| Formula | Space group | Method | Shear elastic modulus [GPa] | E [GPa] | experimental value |
|---|---|---|---|---|---|
| Nb5Tl2Te2 | I4/mmm | GGA-PBEsol | 21 | 56 | - |
| calcium titanium trioxide | No. 161 | r²SCAN | 79 | 201 | CaTiO3 (perovskite, Pnma): shear modulus 104 GPa (isotropic aggregate value) |
| CdI2-type zinc dihydroxide | - | r²SCAN+rVV10 | 38 | 96 | - |
| Cr₂Te₄O₁₁ | No. 14 | r²SCAN | 36 | 90 | - |
| Th2SiC | R-3m | r²SCAN+rVV10 | 44 | 118 | - |
| CaRuO₄ | No. 60 | r²SCAN | 22 | 61 | - |
| KSiTe₂ | No. 42 | r²SCAN | 7 | 16 | - |
| Ta2OsAl3 | P63/mmc | r²SCAN | 116 | 292 | - |
| ZnGaAlO₄ | No. 91 | r²SCAN | 98 | 254 | - |
| MnCoNiGe | No. 131 | r²SCAN | 84 | 218 | - |
| monoclinic tungsten(IV) oxide | No. 14 | r²SCAN+U | 105 | 275 | - |
| Ca₂Bi₁₂Se₂₁ | No. 148 | r²SCAN+rVV10 | 15 | 40 | - |
| SrCaYTaO₆ | No. 2 | r²SCAN | 80 | 205 | - |
| Ba₄Bi₃ | No. 220 | GGA-PBEsol | 13 | 35 | - |
| Hf9GaGe4 | I4/mcm | r²SCAN | 88 | 218 | - |
| Pd₅B₂ | No. 15 | GGA-PBEsol | 62 | 169 | - |